First-principles data

Calculations on an O atom (neighbours In at 2.11 Å (which has 4 O), In at 2.11 Å (5 O), In at 2.24 Å (5 O); 2.19 Å from the defect) at an O vacancy holding one H (charge 0; as H on metal; the missing O was bonded to 2 In, 1 Ga and 1 Zn; nearest metals Zn at 1.9 Å, In at 1.9 Å, Zn at 2.7 Å, In at 2.7 Å and In at 3.5 Å) in amorphous indium gallium zinc oxide with an atomic ratio of In:Ga:Zn = 4:1:1 with HSE06 on r²SCAN geometries (remark: not checked against measurements; a learned potential made the glass; it may ionize in a larger cell; this form is never the stable one in HSE06) yield a contact hyperfine parameter for O-17 of -58.8 MHz, a smallest-magnitude ¹⁷O A-tensor principal component of -39.2 MHz, an intermediate-magnitude principal value of the ¹⁷O hyperfine tensor of -39.8 MHz and a largest-magnitude ¹⁷O A-tensor principal component of -97.4 MHz.
Calculations on Ge on C's site at the coherent twin boundary on (111) in cubic C (carbon) in Fd-3m, no. 227 (net charge 0 e) with PBEsol on r²SCAN geometries (remark: not checked against measurements) yield a ΔE_seg (site adjacent to the fault plane, nearest position, negative = segregation favored) of -0.307 eV.
Calculations on a nitrogen interstitial in cubic Rh (elemental rhodium) in Fm-3m, no. 225 with r2SCAN yield a point-defect relaxation volume from a 216-site supercell calculation of 9.1 Å^3, a shortest defect–Rh distance of 2.00 Å and a Q_Bader(N), defect atom of -0.91 e.
With r²SCAN ΔSCF on r²SCAN+rVV10 geometries, we obtain for a C atom (in C2H6Si; bonded to 3 H and Si; one of 2 alike) of the adsorbed product of the step O-H* + O-SiMe2(NMe2)* → (O)2SiMe2* + HNMe2 (earlier: SiMe2(NMe2)2 binds at O-H and loses NMe2 as HNMe2) on SiO2 (amorphous, 4.1 surface OH per nm²) (adsorbed at a surface density of 0.69 × 10¹⁴ per cm²) (remark: not checked against measurements; one small patch, and a learned potential made the glass; the surface is metastable, as it has a lower form; the product may have lower forms) a C 1s XPS chemical shift vs. C bonded to 3 H and one Si in gas-phase BDMADMS of 0.53 eV, an initial-state component of the C 1s chemical shift with respect to C with one Si and 3 H neighbours in bis(dimethylamino)dimethylsilane vapour of 0.91 eV and a final-state screening contribution to the C 1s core-level shift vs C bound to 3 H and one Si in gaseous bis(dimethylamino)dimethylsilane of -0.38 eV.
With LAK on r²SCAN geometries, we obtain for an O atom (bonded to 3 Ga and 1 Zn; 3.50 Å from the defect) at interstitial H (charge +1; as a hydroxyl; nearest metals Zn at 2.4 Å, Ga at 2.6 Å, Ga at 2.6 Å, Zn at 2.8 Å and Zn at 2.8 Å) in amorphous GaZnO_x (Ga/Zn = 5/1) (remark: such values missed their lab check; a learned potential made the glass) a nuclear quadrupole coupling constant C_Q of ¹⁷O of 2.26 MHz.
With detailed balance with unit sticking on rev-vdW-DF2, we obtain for Ru(tmm)(CO)3 adsorbed on Al-terminated RuAl(100) (tmm: trimethylenemethane) (remark: this method missed its lab check on binding energies) a log10 k_des(200 °C) in s⁻¹ of 1.8, a log10 k_des(300 °C) in s⁻¹ of 4.6 and a log10 k_des(400 °C) in s⁻¹ of 6.5.
With ωB97X-D3(BJ), we obtain for the transition state of the gas-phase oxidative addition Rh(Me-amd)(CO)2 + SiH4 → RhH(Me-amd)(SiH3)(CO)2 (singlet path; Me-amd: N,N'-dimethylacetamidinate) a magnitude of the imaginary vibrational frequency of 164 1/cm and an overall charge on the first reactant's atoms by Hirshfeld (stockholder) partitioning of 0.08 e.
Calculations on the Cu(111)/w-Al0.75Sc0.25N(0001)/Cu(111) capacitor in short circuit (8 cation monolayers, chemically ordered with zigzag rows of the minor cation, single-domain state, abrupt contacts to fcc Cu strained onto the film) with r²SCAN+rVV10 (remark: not checked against measurements) yield an out-of-plane polarisation at the film centre normalised to the bulk value of 100 %.
Calculations on the band of the O-H stretch of hydrogen-bonded OH bonded to two Hf (the lower in wavenumber of 2 such; one mode per cell) at the reacting site after the step O-H* + WF6 → O-WF5* + HF on hydroxylated monoclinic HfO2(-111) slab carrying 2.3 bridging and 2.3 terminal OH groups per square nanometer (lateral cell size 1.3 nm²) with rev-vdW-DF2 (remark: the product may have lower forms) yield a d_avg of the bonds involved in the stretching mode of 0.999 Å.
With r²SCAN ΔSCF, we obtain for a Zn atom (neighbours O at 1.93, 1.97 and 2.00 Å; H at 1.67 Å; nearest metal Zn at 2.80 Å; 1.67 Å from the defect) at interstitial H (charge -1; as H on metal; nearest metals Zn at 1.7 Å, In at 1.9 Å, Zn at 2.8 Å, Zn at 2.9 Å and Zn at 3.2 Å) in amorphous indium gallium zinc oxide with an atomic ratio of In:Ga:Zn = 1:3:6 (remark: not checked against measurements; a learned potential made the glass; usually not the lowest form at this charge; without the cell's charged background, about 0.2 eV higher per unit of positive charge) a Zn 2p core-level binding energy shift relative to the Zn average in the defect-free film of 0.16 eV.
With r²SCAN-D4/SMD//B3LYP-D4, we obtain for the aqueous cleavage of the Si-O bond of SiF3-OSiH3 (a cluster model of SiO2) by HCl (3 further explicit waters, etchant at 1 mol/L, its parts already together, associative path) (remark: this method missed its lab check) a G_rel of the reactant complex (RC) at 25 °C, with the infinitely separated reactants set to zero of 21.1 kJ/mol, a Gibbs free energy of the first transition state (Si-O bond formation) relative to the separated reactants at 25 °C of 40.2 kJ/mol, a free-energy difference at 25 °C (first intermediate, an adduct, minus separated reactants) of 33.2 kJ/mol, a Gibbs energy ΔG of transition state 2 (transfer of hydrogen) relative to the infinitely separated reactants at 25 °C of 57.8 kJ/mol, a Gibbs free energy of the second intermediate (adduct) relative to the separated reactants at 25 °C of 34.9 kJ/mol and a G(TS3) − G(separated reactants) at 25 °C for forming the Si–Cl bond with 2 H transfers of 67.4 kJ/mol.
With ωB97M-V//ωB97X-D3(BJ), we obtain for the gas-phase dissociation MnOBr2 → MnOBr + Br (remark: not checked against measurements; spin-contaminated) a bond dissociation energy at 0 K of 2.02 eV.
Calculations on Al replacing Ga, plus added F, near the interface of an amorphous Al2O3 layer on amorphous InGaZnO4 (depth in a-InGaZnO4 = 2.2 Å, relative to interface 1) with TASK (remark: one site in one model; a metastable level in HSE06; the glass itself may hold the carrier; the same calculation in HSE06 missed its lab check) yield an Et − Ev (+1/0), a-InGaZnO4 of 0.10 eV.
With r²SCAN+rVV10 on rescaled r²SCAN geometries, we obtain for O trapped at a vacancy of Al in ScAl in Pm-3m (remark: not checked against measurements) a base-10 logarithm of the number of vacancies per host atom needed to bind half of the oxygen atoms at 100 °C of -8.9, a base-10 logarithm of the number of vacancies per host atom needed to bind half of the oxygen atoms at 400 °C of -5.1 and a base-10 logarithm of the number of vacancies per host atom needed to bind half of the oxygen atoms at 800 °C of -3.4.
With ωB97M-V without VV10//ωB97X-D3(BJ), we obtain for gaseous AsCl2(NHtBu) (name: (tert-butylamino)dichloroarsine) (remark: not checked against measurements) an average static electronic dipole polarizability of 17.7 Å^3.
With r2SCAN, we obtain for an O atom (bonded to 2 In and 1 Zn; to 3 In and 1 Zn without the defect; 3.25 Å from the defect) at interstitial H (charge -1; as H on metal; nearest metals In at 1.8 Å, Zn at 1.8 Å, Ga at 2.8 Å, In at 2.9 Å and Zn at 3.0 Å) in amorphous indium gallium zinc oxide with an atomic ratio of In:Ga:Zn = 4:2:3 (remark: not checked against measurements; a learned potential made the glass; usually not the lowest form at this charge; without the cell's charged background, about 0.2 eV higher per unit of positive charge; with the core hole its sign may differ) an initial-state O 1s core-level shift (CLS) from the mean O binding energy in the defect-free film of -0.11 eV and a defect-induced initial-state shift in the O 1s binding energy of the same atom of -0.05 eV.